Computed values

PET-OMAD run on K4Zn3Ga2Sb3 in P-6m2, hexagonal finished: MLIP-predicted thermal pressure coefficient αK_T at room temperature = 1.82 MPa/K